Calculated properties

## bare W(110), reaction Si(OH)(OtBu)3 → Si(OH)(OtBu)2* + OtBu* (Si(OH)(OtBu)3 = tris(tert-butoxy)(hydroxy)silane), 1.13 nm² cell
r2SCAN+rVV10 results
remark: this method missed its lab check on barriers; crowded by its periodic images; the adsorbed molecule has a nearly broken bond
reaction barrier from the adsorbed state: 0.19 eV

## Ni3Sn-type MoRh3
RPBE results
remark: not checked against measurements
λ: 0.441
transport electron-phonon coupling constant λ_tr along a: 0.419
λ_tr,c: 0.436
logarithmically averaged phonon energy ħω_log: 20.1 meV

## cubic indium oxide, substitutional S impurity at the O site, total magnetic moment 0 μB for q = +6 and 1 μB for q = +5
r2SCAN results
remark: it has rearranged away from the named sites; the same atoms are lower as another defect; one charge is never the lowest (negative U); an unsure charge correction; one vibration describes it poorly; from an extrapolated curve; such values missed their lab check
dimensionless Huang–Rhys coupling constant S for the defect relaxing in charge state +6 from its charge +5 geometry: 41
dimensionless Huang–Rhys coupling constant S for the defect relaxing in charge state +5 from its charge +6 geometry: 67

## Ir(111) (clean surface), ordered monolayer of the thiol C18H38S (R-SH → RS* + ½ H2, R = octadecyl), surface density 3.93 molecules per nm², 1 in each cell
optB88-vdW on rev-vdW-DF2 geometries results
remark: this kind of calculation missed its lab check; such changes were mostly too negative; noisy by about 0.05 eV
change in work function after coating (Δφ): -1.95 eV

## B-substituted Pbca Hf0.5Zr0.5O2 (antipolar orthorhombic), B/(all cations) = 12.5%, compensating O vacancy site fraction = 3.12%, zero pressure, one Hf14Zr14B4O62 SQS
r2SCAN+rVV10 results
average effective coordination number of B: 3.0
average bond length of B: 1.386 angstrom
average effective coordination number of Hf: 6.6
average bond length of Hf: 2.122 angstrom
average effective coordination number of Zr: 6.5
average bond length of Zr: 2.136 angstrom

## TiSi2 (space group Fddd), free-standing 1.85 nm thick (010) film, with a the shortest axis and c the longest, 27 atomic layers, both faces Si-terminated and cut 0.72 Å above the next Ti layer
r2SCAN results
remark: this method missed its lab check on elements' work functions
work function: 4.52 eV

## reaction W((CH3)3CN)* → W(CH3C(CH2)(CH3)N)* + H* on Si-terminated tetragonal WSi2(112)
rev-vdW-DF2 results
C–H distance in the transition state, breaking bond: 1.50 angstrom
imaginary frequency of the transition state (magnitude, rigid slab): 1295 cm-1
q_Bader(ads) at the TS: -0.26 e
ΔZPE‡ (forward): -0.20 eV

## amorphous SiO2 with 4.1 OH/nm², MoOCl4 adsorbed, supercell area of 1.45 nm²
transition-state theory on rev-vdW-DF2//r2SCAN+rVV10 results
remark: not checked against measurements; one patch of a glass that a learned potential made; the slab has a lower form
molecular desorption activation energy from the local Arrhenius slope at 250 °C: 0.68 eV
log10 of the molecular desorption rate constant in s⁻¹ at 150 °C: 9.3
log10 of the molecular desorption rate constant in s⁻¹ at 250 °C: 10.9
log10 of the molecular desorption rate constant in s⁻¹ at 350 °C: 11.9
log10 of the molecular desorption rate constant in s⁻¹ at 450 °C: 12.7

## a-InGaO (In:Ga = 1:1), In atom (neighbours O at 2.12, 2.14, 2.22, 2.26, 2.29 and 2.40 Å; nearest metal In at 3.08 Å; 4.91 Å from the defect) at an O vacancy (charge +1; the missing O was bonded to 1 In and 2 Ga; nearest metals Ga at 1.7 Å, Ga at 1.8 Å, In at 2.5 Å, In at 3.5 Å and In at 3.8 Å)
r2SCAN results
remark: a learned potential made the glass; this form is never the stable one in HSE06
s-projected atomic spin population (PAW sphere): 0.005 electrons
p-projected spin density integrated over the atomic PAW sphere: 0.002 electrons
spin-up minus spin-down d occupation in the atom's PAW sphere: 0.001 electrons

## MoO2Cl2 adsorbed on the Mo(110)(2×1)-O surface with O in threefold hollows at 1/2 ML, associative (non-dissociative) adsorption at 0.89 nm⁻²
rev-vdW-DF2 results
remark: partly dissociated, with a bond stretched by over 18%
shortest adsorbate Mo–surface Mo bond length: 2.65 angstrom

## gas-phase reaction AuMe3(PMe3) + H2O → AuMe2(OH)(PMe3) + CH4
ωB97M-V//PBE0-D3(BJ) results
remark: not checked against measurements
reaction enthalpy change, ΔH_rxn (298 K): -29.9 kJ/mol
ΔG_r at 298 K and 1 bar: -27 kJ/mol
ΔG_r at 500 K and 1 bar: -25 kJ/mol
ΔG_r at 700 K and 1 bar: -23 kJ/mol

## gas-phase dissociative ionization e⁻ + TaF5(SMe2) → TaF4(SMe2)⁺ + F + 2 e⁻
B2GP-PLYP-D3(BJ)//ωB97X-D3(BJ) results
remark: not checked against measurements
thermochemical threshold at 0 K: 12.56 eV

## Ag(100) slab, initially bare, with Br surface coverage of 6.0 atoms per square nanometre, removal of one surface atom as Ag(g), cell area 1.33 nm²
rev-vdW-DF2//r2SCAN+rVV10 results
remark: not checked against measurements; an upper bound
ΔE_removal at the most favorable site found, with any ligands drawn from the surface: 3.13 eV

## bare a-InGaZnO4 surface, O atom (bonded to C; one of 5 alike) of intact adsorbed dicobalt hexacarbonyl tert-butylacetylene, coverage 0.86 × 10¹⁴ cm⁻²
r2SCAN+rVV10 results
remark: one small patch, and a learned potential made the glass
O–C bond length: 1.14 angstrom
z − z(top heavy atom of the adsorbate-free surface): 4.3 angstrom

## monoclinic hafnium oxide (space group P21/c), substitutional Nb impurity at the Hf site complexed with an O vacancy defect, on O bonded to 3 Hf at 2.08 Å on average, magnetization 1 μB per cell at charge +2 and 0 μB per cell at charge +1
HSE06 + one-dimensional multiphonon theory results
remark: a lower electronic state was found; other routes probably dominate; depends on where the coupling is taken; such values missed their lab check badly, and real capture can be far faster
direct nonradiative multiphonon electron capture cross section at T = 300 K, initial charge state +2: 5.5e-17 cm²
direct nonradiative multiphonon electron capture cross section at T = 150 K, initial charge state +2: 1.5e-17 cm²
direct nonradiative multiphonon electron capture cross section at T = 450 K, initial charge state +2: 2e-16 cm²
nonradiative electron capture coefficient at 300 K, direct multiphonon emission, for a center initially in charge state +2: 5.2e-10 cm³/s
E_a of the electron capture cross section around 300 K, defect initially in charge state +2: 0.07 eV

## β-Si3N4 (space group P63/m), B on Si's site next to interstitial H, net spin 0 μB at charge 0 and 1 μB at charge -1, in a metastable form at charge -1
r2SCAN results
remark: it has rearranged away from the named sites; one charge is never the lowest (negative U); such values missed their lab check
reorganisation energy λ for q = 0, starting at the q = -1 equilibrium geometry: 1.47 eV

## the gas-phase dissociative electron attachment e⁻ + HfClBr3 → HfBr3⁻ + Cl
CCSD(T)//ωB97X-D3(BJ) results
remark: not checked against measurements
thermochemical threshold at 0 K: 3.69 eV

## gaseous GaH(OH2), name: aquahydridogallium
ωB97M-V without VV10//ωB97X-D3(BJ) results
molecular dipole moment: 3.19 D

## clean (110) surface of InP, reaction PH2C(CH3)3(g) → PHC(CH3)3* + H* (dissociative adsorption; PHC(CH3)3 goes to the In atom and H to the P atom) at two top atoms that surface each other across a trough (bare In and bare P), simulation cell of area 1.47 nm²
transition-state theory on rev-vdW-DF2//r2SCAN+rVV10 results
remark: r2SCAN+rVV10 missed its lab check on barriers
log10 k for the surface reaction of the adsorbed reactant (k in s⁻¹, 400 °C): 8.8
log10 k for the surface reaction of the adsorbed reactant (k in s⁻¹, 550 °C): 9.5
log10 k for the surface reaction of the adsorbed reactant (k in s⁻¹, 700 °C): 10.0

## 2H-WS2 (space group P63/mmc), Mo on W's site, with the pure elements as reservoirs
HSE06 results
remark: a hybrid suits this metal reservoir poorly; not checked against measurements
formation energy with the Fermi level at midgap: -0.21 eV
favored charge state for the Fermi level at the gap center: 0.00 e
charge-state 0 formation energy (E_F at the VB maximum): -0.21 eV

## amorphous oxide with a metal composition of In:Ga:Zn = 1:2:1, In atom (neighbours O at 2.10, 2.11, 2.12, 2.16 and 2.21 Å; nearest metal Zn at 2.92 Å; 2.45 Å from the defect) at an O vacancy (charge +1; the missing O was bonded to 1 In, 2 Ga and 1 Zn; nearest metals Ga at 1.8 Å, Zn at 2.3 Å, Ga at 2.4 Å, In at 2.5 Å and Ga at 3.6 Å)
r2SCAN results
remark: not checked against measurements; a learned potential made the glass; this method's Ga and In couplings were 30 to 70% too small in two measured radicals; the isotropic part lacks core polarization; this form is never the stable one in HSE06
isotropic ¹¹⁵In HFCC: 89.0 MHz
¹¹⁵In hyperfine coupling tensor principal component (smallest in magnitude): 83.0 MHz
¹¹⁵In A-tensor principal value (middle by absolute value): 83.0 MHz
¹¹⁵In hyperfine coupling tensor principal component (largest in magnitude): 100 MHz

## RuAl (space group Pm-3m), free-standing 0.63 nm thick (110) film, 3 atomic layers, with 7.9 H atoms/nm² adsorbed in an ordered layer on the top face, 300 K, current along [1-10]
RPBE on rescaled r2SCAN geometries results
remark: not checked against measurements; functionals differ widely on its moments
ballistic conductance per unit width for a Fermi level shift of -0.2 eV: 6.76 G₀/nm
ballistic conductance per unit width for a Fermi level shift of -0.1 eV: 5.89 G₀/nm
ballistic conductance per unit width for a Fermi level shift of +0.1 eV: 5.99 G₀/nm
ballistic conductance per unit width for a Fermi level shift of +0.2 eV: 5.74 G₀/nm

## hafnium (space group P63/mmc), diffusion of interstitial Ru
optB86b-vdW on r2SCAN geometries results
remark: the same calculation in r2SCAN missed its lab check; a lower path may be missing
energy of the highest transition state relative to the substitutional impurity: 1.80 eV

## gaseous Bi(SH), name: (sulfanyl)bismuth
ωB97M-V//ωB97X-D3(BJ) results
Bi-centred 6p character of the orbital holding the additional electron in the structurally relaxed anion: 97 %
√⟨r²⟩ of the excess-electron orbital at the anion's equilibrium structure: 2.0 angstrom

## amorphous In-Ga-Zn oxide (In:Ga:Zn = 1:3:6), Ga atom (neighbours O at 1.78, 1.80 and 1.85 Å; H at 1.78 Å; nearest metal Zn at 3.04 Å; 1.78 Å from the defect) at an O vacancy holding one H (charge -1; as H on metal; the missing O was bonded to 1 Ga and 3 Zn; nearest metals Ga at 1.8 Å, Zn at 1.9 Å, Zn at 2.2 Å, Zn at 2.6 Å and Zn at 3.3 Å)
LAK on r2SCAN geometries results
remark: such values missed their lab check; a learned potential made the glass; metals trap two of the electrons, and in HSE06 such forms are almost never as stable as charge +1
C_Q (e²qQ/h) of ⁷¹Ga: 27.5 MHz
electric-field-gradient (EFG) asymmetry η: 0.83

## polar orthorhombic (Pca21) HfO2 with Si on 6.25% of the cation sites, film orientation (001), biaxial strain -3%, one Hf30Si2O64 SQS, switching path: uniform, via tetragonal
r2SCAN+rVV10 results
remark: not checked against measurements; the tetragonal structure is distorted
ferroelectric switching energy barrier: 101.7 meV per formula unit
ΔE between final and initial polarization states, E_final − E_initial, with dopants kept on their original sites: 13.2 meV per formula unit
P_s = ΔP/2 along the c axis: 57.2 μC cm⁻²

## free-standing (01-11) film of 6 cation layers cut from hexagonal (P-3m1) La2O3, 2×1 slab supercell, top and bottom each binding 5 HF per 55 Å² cell, (hkl) in the 3.9 × 3.9 × 6.1 Å setting
r2SCAN+rVV10 results
remark: not checked against measurements; sensitive to the arrangement of H; the k-mesh can miss a band edge
electron affinity E_vac − E_C (bulk E_C, avg. of both faces): 1.76 eV

## rutile tin dioxide, substitutional C impurity at the O site
DD-RSH-CAM results
remark: this charge state isn't settled
d_min(C–O), q = +6: 1.25 angstrom
Δr(C) from the lattice site, q = +6: 1.94 angstrom
d_min(C–O), q = +4: 1.27 angstrom
Δr(C) from the lattice site, q = +4: 3.02 angstrom
d_min(C–O), q = +3: 1.26 angstrom
Δr(C) from the lattice site, q = +3: 3.06 angstrom

## clean Ge(001)-(2×1) surface with Si as the topmost atomic layer, reaction GeH4(g) → GeH3* + H* (dissociative adsorption) at the two atoms of one dimer (bare Si and bare Si), surface supercell of 2.56 nm²
rev-vdW-DF2//r2SCAN+rVV10 results
remark: not checked against measurements
adsorption energy before reaction, E(adsorbed) − E(separated): -0.38 eV
reaction energy relative to the separated reactants: -2.10 eV

## O_i defect in amorphous In-Zn oxide, cation ratio In:Zn = 5:1, at a site where it rests at charge 0 as a peroxide ion, with O bonded to In at 2.13 Å, In at 2.21 Å, and O bonded to In at 2.14 Å, In at 2.33 Å, In at 2.63 Å, Fermi level at the conduction band minimum, against ½O2
HISS results
remark: a learned potential made the glass; not checked against measurements, and a related check on crystals missed; a single hole may be bound too weakly; one site in one model
charged-state formation energy (q = -1): 0.65 eV

## As dangling bond (backed by one Al, one Ga and one In) with added F near the interface of Al2O3 on As-terminated In0.5Ga0.5As(001), d = 1.1 Å into In0.5Ga0.5As, interface 1: upper As-term. In0.5Ga0.5As(001)/Al2O3
HSE06 results
remark: one site in one model; the site was built around H, so may be tight; a lower structure may be missing; the passivant doesn't stay bonded at the defect; the defect moves or rebonds away from this site; not checked against measurements
binding energy (positive if bound) relative to interstitial F 8.6 Å into the In0.5Ga0.5As (Fermi level at the VBM of In0.5Ga0.5As): 2.06 eV
binding energy (positive if bound) relative to interstitial F 8.6 Å into the In0.5Ga0.5As (Fermi level at mid-gap of In0.5Ga0.5As): 2.19 eV
binding energy (positive if bound) relative to interstitial F 8.6 Å into the In0.5Ga0.5As (Fermi level at the CBM of In0.5Ga0.5As): 2.19 eV

## ordered In0.75Al0.25As (space group P-43m), Co at an interstitial site, ordered phase of the alloy
HSE06 results
remark: a lower state may be missing; a charge may not be stable; a further charge may be stable; this method missed its lab check
highest stable charge q: 2 e